First-principles data

According to r²SCAN, the barium hafnium fluoride Ba$_{3}$HfF$_{10}$ in Cmcm, orthorhombic has a F$_{vib}$ including zero-point energy at 50 K of 42 meV per atom, a F$_{vib}$ including zero-point energy at 100 K of 39 meV per atom, a F$_{vib}$ including zero-point energy at 200 K of 23 meV per atom, a F$_{vib}$ including zero-point energy at 298 K of -2 meV per atom, a F$_{vib}$ including zero-point energy at 600 K of -121 meV per atom and a F$_{vib}$ including zero-point energy at 1000 K of -336 meV per atom.

According to r²SCAN, the calcium palladium germanide Ca$_{3}$Pd$_{4}$Ge$_{4}$ in Immm, orthorhombic has a F$_{vib}$ including zero-point energy at 50 K of 25 meV per atom, a F$_{vib}$ including zero-point energy at 100 K of 21 meV per atom, a F$_{vib}$ including zero-point energy at 200 K of -2 meV per atom, a F$_{vib}$ including zero-point energy at 298 K of -36 meV per atom, a F$_{vib}$ including zero-point energy at 600 K of -183 meV per atom and a F$_{vib}$ including zero-point energy at 1000 K of -438 meV per atom.

According to r²SCAN, BaCu2CoSe4 in Ama2 has a F$_{vib}$ including zero-point energy at 50 K of 24 meV per atom, a F$_{vib}$ including zero-point energy at 100 K of 18 meV per atom, a F$_{vib}$ including zero-point energy at 200 K of -6 meV per atom, a F$_{vib}$ including zero-point energy at 298 K of -42 meV per atom, a F$_{vib}$ including zero-point energy at 600 K of -196 meV per atom and a F$_{vib}$ including zero-point energy at 1000 K of -460 meV per atom.

At the r2SCAN+U level, Sm2Mo2O7 in I41/a shows a F$_{vib}$ including zero-point energy at 50 K of 62 meV per atom, a F$_{vib}$ including zero-point energy at 100 K of 60 meV per atom, a F$_{vib}$ including zero-point energy at 200 K of 50 meV per atom, a F$_{vib}$ including zero-point energy at 298 K of 32 meV per atom, a F$_{vib}$ including zero-point energy at 600 K of -60 meV per atom and a F$_{vib}$ including zero-point energy at 1000 K of -237 meV per atom.

According to r²SCAN, Y3RuO7 in Amm2 has a F$_{vib}$ including zero-point energy at 50 K of 62 meV per atom, a F$_{vib}$ including zero-point energy at 100 K of 61 meV per atom, a F$_{vib}$ including zero-point energy at 200 K of 51 meV per atom, a F$_{vib}$ including zero-point energy at 298 K of 34 meV per atom, a F$_{vib}$ including zero-point energy at 600 K of -56 meV per atom and a F$_{vib}$ including zero-point energy at 1000 K of -230 meV per atom.

According to r²SCAN, spinel CuZr$_{2}$S$_{4}$ has a F$_{vib}$ including zero-point energy at 50 K of 39 meV per atom, a F$_{vib}$ including zero-point energy at 100 K of 36 meV per atom, a F$_{vib}$ including zero-point energy at 200 K of 21 meV per atom, a F$_{vib}$ including zero-point energy at 298 K of -5 meV per atom, a F$_{vib}$ including zero-point energy at 600 K of -124 meV per atom and a F$_{vib}$ including zero-point energy at 1000 K of -341 meV per atom.

According to r²SCAN, CaZn11 in I41/amd has a F$_{vib}$ including zero-point energy at 50 K of 25 meV per atom, a F$_{vib}$ including zero-point energy at 100 K of 21 meV per atom, a F$_{vib}$ including zero-point energy at 200 K of -1 meV per atom, a F$_{vib}$ including zero-point energy at 298 K of -34 meV per atom, a F$_{vib}$ including zero-point energy at 600 K of -179 meV per atom and a F$_{vib}$ including zero-point energy at 1000 K of -432 meV per atom.

According to r2SCAN+rVV10, the Ba-Ca-Zn-Bi compound BaCaZnBi$_{2}$ in Cmc2$_{1}$, orthorhombic has a F$_{vib}$ including zero-point energy at 50 K of 17 meV per atom, a F$_{vib}$ including zero-point energy at 100 K of 9 meV per atom, a F$_{vib}$ including zero-point energy at 200 K of -22 meV per atom, a F$_{vib}$ including zero-point energy at 298 K of -65 meV per atom, a F$_{vib}$ including zero-point energy at 600 K of -240 meV per atom and a F$_{vib}$ including zero-point energy at 1000 K of -532 meV per atom.